Computed values

| crystal | symmetry | method | result |
|---|---|---|---|
| C13H13O5PW | P-1 | r2SCAN+rVV10 | calculated E_gap 3.07 eV |
| RuYLa2Ca | P4/mmm | r²SCAN | spectral width of the hyperbolic regime 0.00 eV; ⟨ε2^inter⟩ (800–2500 nm) 35 |